At the PBEsol+SOC level, LaNiZnSn2 (P4/nmm) shows an intrinsic resistivity at 300 K of 21 μΩ·cm. At the r2SCAN+U level, CdZnCo₂F₈ (Cmmm) shows an average second-order on-site IFC of Cd atoms of 193 N/m, an average second-order on-site IFC of Zn atoms of 166 N/m, an average second-order on-site IFC of Co atoms of 198 N/m and an average second-order on-site IFC of F atoms of 107 N/m. At the r2SCAN+rVV10 level, silver indium telluride (AgInTe₂) (I4̄2d) shows a square root of the per-axis mean-square displacement (MSD) of Ag at 298 K of 0.186 angstrom, a square root of the per-axis mean-square displacement (MSD) of In at 298 K of 0.138 angstrom and a square root of the per-axis mean-square displacement (MSD) of Te at 298 K of 0.138 angstrom. At the r2SCAN+SOC level, p-type transport in palladium thiophosphate (Pd₃P₂S₈) (P3̄m1) shows a thermopower S with 1e+18 carriers/cm³ at 900 K of 753 μV/K, a thermopower S with 1e+19 carriers/cm³ at 900 K of 556 μV/K, a thermopower S with 1e+20 carriers/cm³ at 900 K of 360 μV/K and a thermopower S with 1e+21 carriers/cm³ at 900 K of 177 μV/K. At the DFT-r2SCAN level, beta1-K₂ThF₆ shows a ΔH_f of -3.9 eV per atom. According to DFT-r2SCAN, InGa₂AlO₆ (C2/c) has an ε(0) of 10. At the r2SCAN+U level, MnTiTeO₆ (P3̄1c) (at a temperature of 300 K) shows a lattice contribution to the thermal conductivity along a within one grain of size 100 nm of 4.6 W/(m K), a lattice thermal conductivity along the b axis within a single 100 nm grain of 4.6 W/(m K) and a lattice contribution to the thermal conductivity along c within one grain of size 100 nm of 2.8 W/(m K). At the DFT-r2SCAN level, CuO (I4/m) (at 600 K) shows a cubic anharmonic force as a percentage of the harmonic force at classical thermal displacements of 28, a percentage share of four-phonon interactions in the scattering of heat-conducting phonons of 14 and a tunnelling contribution as a percentage of thermal conductivity of 3. At the DFT-r2SCAN level, BaCaFeN₂ (C2/m) shows an average second-order on-site IFC of Ba atoms of 94 N/m, an average second-order on-site IFC of Ca atoms of 108 N/m, an average second-order on-site IFC of Fe atoms of 266 N/m and an average second-order on-site IFC of N atoms of 155 N/m. At the HSE06+SOC level, Ag4SiO4 (P42/n) shows an intrinsic σ/τ along the a axis at 900 K of 7.9e-05 ×10¹⁸ per Ω m s and an undoped electrical conductivity over relaxation time along the c axis at 900 K of 5.4e-05 ×10¹⁸ per Ω m s. At the r2SCAN+SOC level, rocksalt scandium phosphide (Fm3̄m) (remark: The undoped crystal's own electrons and holes change the coefficient by 10 μV/K or more up to 10²¹ per cm³ at 300 K, up to 10²¹ at 600 K and up to 10²¹ at 900 K, and the second set's often at heavier doping and lower temperature too. Those values, of which some even have their sign reversed, hang on the overlap, and on giving electrons and holes the same relaxation time. r2SCAN can close a real gap. HSE06 gives these bands no gap) shows an intrinsic Seebeck coefficient at room temperature with DOS scattering of -2 μV/K, an intrinsic Seebeck coefficient at 600 K with DOS scattering of -4 μV/K and an intrinsic Seebeck coefficient at 900 K with DOS scattering of -6 μV/K. According to DFT-HSE06, cheremnykhite (Pb₃Zn₃V₂TeO₁₄) has an optical permittivity ε_opt of 3.93, a refractive index n of 1.98, a n_max − n_min of 0.006, a sub-gap reflectivity R of 0.109 and a high-frequency polarizability α_∞ of 39.6 Å³ per formula unit. When Pb3Zn3V2TeO14 (cheremnykhite) is measured, the refractive index is 1.986 (at 589 nm, least principal value). At the DFT-r2SCAN level, cubic scandium oxide (at a temperature of 300 K) shows a median heat-carrier MFP of 75 nm, a median phonon group velocity (heat-carrying modes) of 4.4 km s⁻¹ and a median relaxation time of heat-carrying phonons of 14 ps. At the DFT-r2SCAN level, CuAu-I GaAlAs₂ shows a dω/dP of the highest-frequency phonon of 5.4 cm-1/GPa, a Grüneisen constant of the highest-frequency vibration of 1.06, a γ_min for phonon modes with ω ≥ 50 cm-1 of -1.1 and an incompressibility of 74 GPa. At the r2SCAN+SOC level, Ca₃PbH₂ (Cmcm) (remark: The undoped crystal's own electrons and holes change the coefficient by 10 μV/K or more up to 10¹⁸ per cm³ at 300 K, up to 10¹⁹ at 600 K and up to 10²⁰ at 900 K, and the second set's often at heavier doping and lower temperature too. Those values, of which some even have their sign reversed, hang on the gap, and on giving electrons and holes the same relaxation time. r2SCAN usually makes a gap too narrow. HSE06 gives these bands a gap of 0.26 eV) shows a thermopower S (undoped, a direction, 300 K) of 270 μV/K, a thermopower S (undoped, a direction, 600 K) of 160 μV/K, a thermopower S (undoped, a direction, 900 K) of 76 μV/K, an undoped thermopower at room temperature with ∇T along b of -169 μV/K, an undoped thermopower at 600 K with ∇T along b of -136 μV/K and an undoped thermopower at 900 K with ∇T along b of -124 μV/K. At the HSE06+SOC level, holes in GaAl3As4 (P-43m) shows a (S²σ/τ)_max at room temperature of 9.0 ×10¹⁰ W/(m K² s), a (S²σ/τ)_max at T = 600 K of 34 ×10¹⁰ W/(m K² s) and a (S²σ/τ)_max at T = 900 K of 69 ×10¹⁰ W/(m K² s).